Calculated properties

Task: estimate the r2SCAN+rVV10 result for the etch step (*Sb)2(*SbCl)GaCl → the surface without it + GaCl(g) (GaCl leaving; once the site has reacted with 1 Cl2) on bare (110) facet of GaSb (lateral cell area of 1.58 nm²) (remark: it's only for a move to another site; the saddle may be that of another motion).
Answer: length of the shortest of 3 scissile Ga-Sb bonds in the transition-state geometry 2.95 Å, length of the longest of 3 scissile Ga-Sb bonds in the transition-state geometry 5.16 Å and minimum possible magnitude of the TS imaginary frequency 95 cm⁻¹